First-principles data

ordered CaSe0.5Te0.5 (P4/mmm); PET-MAD-S 1.6 (machine-learned potential); volume: 29 Å³ per atom